crystal & symmetry & case & theory & maximum site-projected spin moment [μB] \\
\hline
CdI2-type MgI$_{2}$ & P$\bar{3}$m1, trigonal & neutral Mg-on-I antisite defect (Mg$_\text{I}$), 27-atom host supercell & r2SCAN & 0.038 \\